[r²SCAN+rVV10] CuP₂Se (#61): C44 = 18.9 GPa, C55 = 12.7 GPa, C66 = 39.6 GPa
[r²SCAN+U] CaCoP₄O₁₂ (#15): C11 = 86.4 GPa, C12 = 31.7 GPa, C13 = 28.8 GPa, C22 = 123 GPa, C23 = 52.3 GPa, C33 = 66.9 GPa
[r²SCAN+rVV10] SbAsTe₃ (#62): C11 = 34.3 GPa, C12 = 20.9 GPa, C13 = 17.1 GPa, C22 = 74.0 GPa, C23 = 13.7 GPa, C33 = 30.2 GPa
[DFT-r2SCAN] Ba2Pt3Ga (Pmm2): C44 = 17.9 GPa, C55 = 22.2 GPa, C66 = 28.3 GPa
[DFT-r2SCAN] BaPt2Si2 (C2/c): C44 = 59.3 GPa, C55 = 39.7 GPa, C66 = 53.1 GPa, C15 = 9.5 GPa, C25 = 7.3 GPa, C35 = 9.1 GPa
[DFT-r2SCAN] La2Y3Pd2 (C2/m): C11 = 78.0 GPa, C12 = 32.5 GPa, C13 = 38.4 GPa, C22 = 74.7 GPa, C23 = 33.2 GPa, C33 = 68.3 GPa
[DFT-r2SCAN] Sr2Ni2Ga3 (C2/m): C11 = 107 GPa, C12 = 40.8 GPa, C13 = 25.8 GPa, C22 = 136 GPa, C23 = 57.1 GPa, C33 = 129 GPa
[r²SCAN+rVV10] C15H19ClO3 (P-1): C45 = 1.0 GPa, C46 = 1.6 GPa, C56 = 0.7 GPa
[DFT-r2SCAN] BaGaAlO₄ (#5): C44 = 50.1 GPa, C55 = 47.9 GPa, C66 = 31.8 GPa, C15 = 15.5 GPa, C25 = -2.8 GPa, C35 = 6.2 GPa
[r²SCAN+rVV10] C₁₄H₂₆N₂O₁₂Zn (#2): C45 = 6.0 GPa, C46 = -5.2 GPa, C56 = -1.1 GPa
[DFT-r2SCAN] ZrTiZn (#129): C11 = 140 GPa, C12 = 92.3 GPa, C13 = 78.6 GPa, C33 = 155 GPa, C44 = 62.4 GPa, C66 = 38.2 GPa
[DFT-r2SCAN] α-Mg₂C₃: C44 = 27.1 GPa, C55 = 40.0 GPa, C66 = 107 GPa
[DFT-r2SCAN] Mg₅Pd₆Au (#71): C44 = 68.7 GPa, C55 = 57.8 GPa, C66 = 71.6 GPa
[DFT-r2SCAN] Ca₅Mg₄Ag (#123): C11 = 41.2 GPa, C12 = 19.9 GPa, C13 = 25.4 GPa, C33 = 33.5 GPa, C44 = 24.7 GPa, C66 = 21.1 GPa
[DFT-r2SCAN] Zr₄ZnGa (#97): C11 = 187 GPa, C12 = 62.8 GPa, C13 = 85.6 GPa, C33 = 131 GPa, C44 = 52.3 GPa, C66 = 67.9 GPa
[r²SCAN+rVV10] HgCd2S3 (Cc): C11 = 88.2 GPa, C12 = 52.1 GPa, C13 = 47.2 GPa, C22 = 88.3 GPa, C23 = 47.3 GPa, C33 = 94.0 GPa